Simulation summary

| Compound | Space group | Theory | Calculated smallest direct gap [eV] |
|---|---|---|---|
| Cu$_{4}$Zr$_{2}$Te$_{5}$S | Cm | HSE06 hybrid DFT | 0.818 |